First-principles data

amorphous Si3N4 with 4.3 NH2 and 4.3 NH per nm², reaction [C4H11N]* + MoCl5 → [C4H11N]·MoCl5 at a full inhibitor layer of butylamine (bound by BuNH2 → C4H11N*; 1.7 per nm²), less one molecule per cell,, 1.16 nm² cell by HSE06-D3(BJ)//r2SCAN+rVV10 (remark: not checked against measurements; its edge-sharing tetrahedra may be unusually reactive; one patch of a glass that a learned potential made; the slab has a lower form) → reaction energy (from the separated reactants to the adsorbed products) -0.25 eV, reaction energy (from the separated reactants to the separated products) 0.98 eV
gas-phase dissociative ionization e⁻ + imidazole → C3H3N2⁺ (SMILES C1=CN=C[N]1) + H + 2 e⁻ by r2SCAN-D4//ωB97X-D3(BJ) → thermochemical threshold energy at 0 K 13.84 eV
reaction of H$_3$PO$_4$ with Si(OH)$_3$–NHSi(CH$_3$)$_3$ (model compound for SiCN) that cleaves the Si–N linkage in aqueous solution, explicit solvation by 3 further H2O, 1 mol dm⁻³ etchant, by an associative mechanism by ωB97M-V/C-PCM//B3LYP-D4 (remark: this method missed its lab check; the change with temperature is unreliable; ωB97M-V's Si-N barriers are far below those from measured etch rates) → log10 of the Eyring rate per bond in s⁻¹ (80 °C, 1 mol/L of etchant) 8.4, log10 of the Eyring rate per bond in s⁻¹ (160 °C, 1 mol/L of etchant) 7.1
one HF molecule on free-standing monolayer h-BN with a triangular nine-atom hole (six B and three N) whose 9 rim atoms each carry one H by r2SCAN+rVV10 (remark: r2SCAN+rVV10 missed its lab check on the few such cases measured; a lower path may be missing; only a gas that has settled in a well meets a barrier) → energy relative to the free gas (at the transition state for passing through) -0.187 eV
gas-phase dissociative electron attachment e⁻ + SiH2(NHMe2) → SiH2⁻ + HNMe2 by PBE0-D3(BJ)//ωB97X-D3(BJ) (remark: not checked against measurements) → thermochemical threshold energy at 0 K 0.27 eV
amorphous SiO2 with 4.1 OH per nm², SiCl4 adsorbed, 1.45 nm² cell by HSE06-D3(BJ)//r2SCAN+rVV10 (remark: not checked against measurements; one patch of a glass that a learned potential made; the reference surface relaxed to a lower form; the slab has a lower form) → molecular adsorption energy (negative if bound) -0.75 eV
gas-phase DI channel e⁻ + GaBr$_3$(CO) → 2e⁻ + GaBr$_2$(CO)⁺ + Br by B2GP-PLYP-D3(BJ)//ωB97X-D3(BJ) (remark: not checked against measurements) → thermochemical threshold energy at 0 K 10.87 eV
polar orthorhombic (Pca21) HfO2 with Te on 3.12% of the cation sites, stress-free, one quasi-random Hf31TeO64 cell, uniform polarization reversal with oxygen crossing the cation planes, through Pbcm by r2SCAN+rVV10 (remark: this method missed its lab check; real films switch at far lower fields) → intrinsic coercive field from the path's steepest slope (forward) 18.2 MV/cm, intrinsic coercive field from the path's steepest slope (backward) 18.3 MV/cm
a-InGaZnO$_4$ obtained at a quenching rate of 3 K ps⁻¹, O atom (bonded to 4 In at 2.15 to 2.35 Å), defect-free, melt-quenched sample 5 by r2SCAN meta-GGA (remark: such values missed their lab check; a learned potential made the glass) → quadrupole coupling C_Q of ¹⁷O 2.99 MHz, field-gradient asymmetry η 0.35
aqueous conversion of [ZrF(H2O)7]³⁺ (dodecahedral, singlet) to [ZrF(H2O)6]³⁺ (capped octahedral, singlet), balanced with H2O(l) by ωB97M-V/SMD//B3LYP-D4 with no outer waters (remark: not checked against measurements) → standard Gibbs energy change at 25 °C 9.4 kJ/mol
single N-for-O substitution in amorphous-phase Ga$_2$O$_3$, at an O site with original Ga–O bond lengths of 1.82, 1.84 and 1.89 Å by HSE06 (relaxed in HSE06) (remark: a learned potential made the glass; not checked against measurements, and a related check on crystals missed; the RPA puts such levels lower in energy; one site in one model) → transition level below conduction band (+1/-1) 1.23 eV
gas-phase dissociative ionization e⁻ + Nb(NtBu)(NEt2)2 → Nb(NEt2)2⁺ (rearranged) + NtBu + 2 e⁻ by PBE0-D3(BJ)//ωB97X-D3(BJ) (remark: not checked against measurements) → thermochemical threshold energy at 0 K 10.61 eV